First-principles data

compound & case & method & remark & In 3d core-level shift (CLS) from the mean In binding energy in the pristine film [eV] \\
\hline
amorphous oxide of In and Ga in the atomic ratio 1:1 & In atom (with a share of the trapped electrons; neighbours O at 2.07, 2.09, 2.18 and 2.40 Å; nearest metal In at 2.66 Å; 2.68 Å from the defect) at interstitial H (charge -1; as a hydroxyl; nearest metals Ga at 2.3 Å, Ga at 2.6 Å, In at 2.6 Å, Ga at 2.6 Å and In at 2.7 Å) & r2SCAN ΔSCF & not checked against measurements; a learned potential made the glass; metals trap two of the electrons, and in HSE06 such forms are almost never as stable as charge +1; includes a lasting rearrangement of the glass; without the cell's charged background, about 0.2 eV higher per unit of positive charge & -0.46 \\
amorphous In-Ga-Zn-O (In:Ga:Zn = 1:4:1) & In atom (with a share of the trapped electrons; neighbours O at 2.10, 2.14, 2.21 and 2.57 Å; nearest metal Ga at 2.67 Å; 1.56 Å from the defect) at an O vacancy with one H 2.0 Å away (charge -1; as H on metal; the missing O was bonded to 1 In and 2 Ga; the metals nearest to the vacant site are Ga at 1.5 Å, In at 1.6 Å, Ga at 2.3 Å, Ga at 3.3 Å and Zn at 3.6 Å) & LAK ΔSCF on r2SCAN geometries & not checked against measurements; a learned potential made the glass; metals trap two of the electrons, and in HSE06 such forms are almost never as stable as charge +1; without the cell's charged background, about 0.2 eV higher per unit of positive charge & -0.32 \\
amorphous In-Ga-Zn-O (In:Ga:Zn = 3:2:1) & In atom (neighbours O at 2.09, 2.12, 2.13, 2.20 and 2.23 Å; nearest metal Ga at 3.27 Å), melt-quench model no. 6, without defects & HSE06 ΔSCF on r2SCAN geometries & not checked against measurements; a learned potential made the glass & 0.22 \\
amorphous oxide of In and Zn in the atomic ratio 5:1 & In atom (neighbours O at 2.07, 2.15, 2.19, 2.29 and 2.42 Å; H at 1.91 Å; nearest metal In at 3.22 Å; 1.91 Å from the defect) at an O vacancy holding one H (charge -1; as H on metal; the missing O was bonded to 3 In; nearest metals In at 1.8 Å, In at 2.1 Å, In at 2.4 Å, In at 3.4 Å and In at 3.6 Å) & HSE06 ΔSCF on r2SCAN geometries & not checked against measurements; a learned potential made the glass; it may ionize in a larger cell; metals trap two of the electrons, and in HSE06 such forms are almost never as stable as charge +1; without the cell's charged background, about 0.2 eV higher per unit of positive charge & 0.11 \\